Q: What does GGA-PBEsol give for a (101) film of Pt3Ga (about 9 Å thick, with Pd for the outermost Pt)?
A: The mean nearest-neighbor separation is 2.583 Å, the thickness t measured between outermost atomic centres is 6.963 Å and the distance from a substituted site to the nearest host atom in the film is 2.565 Å.

Task: estimate the r²SCAN result for the (0 1 0) facet of Mg2GaGe [P21/m, #11] (6.0 Å film).
Answer: mean nearest-neighbor separation 2.634 Å, film thickness t from the outermost nuclear positions 4.449 Å and shortest interatomic distance 2.496 Å

Q: What does GGA-PBEsol give for the (110) surface of Mn2Fe2PdNi3 [P4/mmm] (7.5 Å film)?
A: The mean nearest-neighbor separation is 2.426 Å, the film thickness t from the outermost nuclear positions is 5.971 Å and the shortest interatomic distance is 2.373 Å.

Task: estimate the r²SCAN result for the (010) surface of LuNi [Pnma] (4.0 Å film).
Answer: mean nearest-neighbor separation 2.453 Å, film thickness t from the outermost nuclear positions 2.008 Å and shortest interatomic distance 2.296 Å

Q: What does r²SCAN give for the (1 1 0) facet of TaRh2Al [P4/mmm, #123] (6.1 Å film)?
A: The mean nearest-neighbor separation is 2.593 Å, the film thickness t from the outermost nuclear positions is 4.351 Å and the shortest interatomic distance is 2.542 Å.

Q: What does r²SCAN give for the (0 0 1) facet of Pt7Ag4 [C2/m, #12] (13.4 Å film)?
A: The mean nearest-neighbor separation is 2.704 Å, the film thickness t from the outermost nuclear positions is 12.75 Å and the shortest interatomic distance is 2.652 Å.

Q: What does r²SCAN give for the (11-20) facet of AgMnSe2 [P-3m1, #164] (3.8 Å film)?
A: The mean nearest-neighbor separation is 2.547 Å, the film thickness t from the outermost nuclear positions is 2.426 Å and the shortest interatomic distance is 2.483 Å.

Q: What does GGA-PBEsol give for the (110) surface of In5Sn6 [C2/m] (5.4 Å film)?
A: The mean nearest-neighbor separation is 3.071 Å, the film thickness t from the outermost nuclear positions is 3.204 Å and the shortest interatomic distance is 3.044 Å.

Q: What does r²SCAN give for a sheet of Hf2ZrPbS4Te4?
A: The mean nearest-neighbor separation is 2.665 Å, the thickness t measured between outermost atomic centres is 3.749 Å, the unit-cell parameter a is 7.883 Å, the cell parameter along the b axis is 13.37 Å, the mean interatomic distance between zirconium and its 4 nearest neighbouring atoms is 2.570 Å and the mean interatomic distance between lead and its 4 nearest neighbouring atoms is 2.817 Å.

Task: estimate the GGA-PBEsol result for the (110) surface of Cr8Ru [I4/mmm] (18.1 Å film).
Answer: mean nearest-neighbor separation 2.404 Å, film thickness t from the outermost nuclear positions 16.16 Å and shortest interatomic distance 2.332 Å

Q: What does r²SCAN give for the (010) surface of ZrNbNiP [P21/m] (3.6 Å film)?
A: The mean nearest-neighbor separation is 2.372 Å, the film thickness t from the outermost nuclear positions is 2.422 Å and the shortest interatomic distance is 2.332 Å.

Task: estimate the r²SCAN result for the (010) surface of La6PS5 [C2/m] (12.4 Å film).
Answer: mean nearest-neighbor separation 2.895 Å, film thickness t from the outermost nuclear positions 10.47 Å and shortest interatomic distance 2.818 Å

Q: What does r²SCAN give for the (0 1 0) facet of VMoO5 [Cm, #8] (7.4 Å film)?
A: The mean nearest-neighbor separation is 1.746 Å, the film thickness t from the outermost nuclear positions is 6.918 Å and the shortest interatomic distance is 1.619 Å.

Q: What does r²SCAN give for the (11-20) facet of Ti2GaC [R3m, #160] (7.6 Å film)?
A: The mean nearest-neighbor separation is 2.193 Å, the film thickness t from the outermost nuclear positions is 6.043 Å and the shortest interatomic distance is 1.991 Å.

Task: estimate the r²SCAN result for the (0 1 0) facet of TiNi5 [Cmmm, #65] (10.5 Å film).
Answer: mean nearest-neighbor separation 2.456 Å, film thickness t from the outermost nuclear positions 8.739 Å and shortest interatomic distance 2.435 Å

Q: What does GGA-PBEsol give for the (001) surface of Fe2Pt [I41/amd] (16.9 Å film)?
A: The mean nearest-neighbor separation is 2.561 Å, the film thickness t from the outermost nuclear positions is 14.92 Å and the shortest interatomic distance is 2.487 Å.

Q: What does r²SCAN give for the (1 1 1) facet of YbTl3 [Pm-3m, #221] (10.9 Å film)?
A: The mean nearest-neighbor separation is 3.294 Å, the film thickness t from the outermost nuclear positions is 8.498 Å and the shortest interatomic distance is 3.255 Å.

Q: What does r²SCAN give for the (110) surface of Ca2Hf3O8 [C2/m] (16.4 Å film)?
A: The mean nearest-neighbor separation is 2.061 Å, the film thickness t from the outermost nuclear positions is 15.14 Å and the shortest interatomic distance is 1.863 Å.

Task: estimate the r²SCAN result for the (11-20) surface of CrMoCN [P3m1] (7.0 Å film).
Answer: mean nearest-neighbor separation 1.963 Å, film thickness t from the outermost nuclear positions 5.652 Å and shortest interatomic distance 1.824 Å

Q: What does rev-vdW-DF2 give for a sheet of 2H-VS2 [P63/mmc] (3 layers)?
A: The mean nearest-neighbor separation is 2.350 Å, the thickness t measured between outermost atomic centres is 14.90 Å and the mean interlayer d-spacing is 5.958 Å.

Q: What does r²SCAN give for the (11-20) facet of SrNbO3 [R-3c, #167] (11.4 Å film)?
A: The mean nearest-neighbor separation is 2.091 Å, the film thickness t from the outermost nuclear positions is 10.50 Å and the shortest interatomic distance is 1.877 Å.

Task: estimate the HSE result for the (100) surface of Ba4SbTe2Br [I4/mmm] (13.8 Å film).
Answer: mean nearest-neighbor separation 3.407 Å, film thickness t from the outermost nuclear positions 10.65 Å and shortest interatomic distance 3.324 Å

Task: estimate the r²SCAN result for the (10-10) facet of HfNb2C3 [P-3m1, #164] (11.0 Å film).
Answer: mean nearest-neighbor separation 2.116 Å, film thickness t from the outermost nuclear positions 9.794 Å and shortest interatomic distance 1.960 Å

Task: estimate the r²SCAN result for the (0 0 1) facet of BaPdGe [P213, #198] (6.7 Å film).
Answer: mean nearest-neighbor separation 2.635 Å, film thickness t from the outermost nuclear positions 5.139 Å and shortest interatomic distance 2.378 Å

Q: What does GGA-PBEsol give for the (10-10) surface of Sr2RhGa6 [P-3m1] (15.6 Å film)?
A: The mean nearest-neighbor separation is 2.686 Å, the film thickness t from the outermost nuclear positions is 14.17 Å and the shortest interatomic distance is 2.500 Å.

Q: What does r²SCAN give for the (1 0 0) facet of Si4CGe3 [I-42m, #121] (5.2 Å film)?
A: The mean nearest-neighbor separation is 2.118 Å, the film thickness t from the outermost nuclear positions is 3.451 Å and the shortest interatomic distance is 1.934 Å.

Q: What does r²SCAN give for the (1 0 0) facet of SrIrBN [P4/nmm, #129] (5.6 Å film)?
A: The mean nearest-neighbor separation is 1.891 Å, the film thickness t from the outermost nuclear positions is 3.680 Å and the shortest interatomic distance is 1.341 Å.

Q: What does GGA-PBEsol give for a (110) surface slab of YScCu (about 12 Å thick (on the ordered crystal's own axes), with Pd for the outermost Cu)?
A: The mean nearest-neighbor separation is 2.732 Å, the thickness t measured between outermost atomic centres is 9.564 Å and the distance from a substituted site to the nearest host atom in the film is 2.628 Å.

Q: What does GGA-PBEsol give for the (1 1 1) facet of Y2FeGa6 [Fm-3m, #225] (9.9 Å film)?
A: The mean nearest-neighbor separation is 2.548 Å, the film thickness t from the outermost nuclear positions is 7.998 Å and the shortest interatomic distance is 2.420 Å.

Task: estimate the HSE result for the (1 0 0) facet of CsPbBr3 [Cmcm, #63] (6.7 Å film).
Answer: mean nearest-neighbor separation 3.070 Å, film thickness t from the outermost nuclear positions 6.779 Å and shortest interatomic distance 2.825 Å

Task: estimate the HSE result for the (11-20) surface of CsRbCd2P2 [P-3m1] (4.4 Å film).
Answer: mean nearest-neighbor separation 2.713 Å, film thickness t from the outermost nuclear positions 6.644 Å and shortest interatomic distance 2.411 Å

Task: estimate the r²SCAN result for the (1 1 0) facet of Y3Rh2Ag [P4/mmm, #123] (9.6 Å film).
Answer: mean nearest-neighbor separation 2.860 Å, film thickness t from the outermost nuclear positions 7.415 Å and shortest interatomic distance 2.722 Å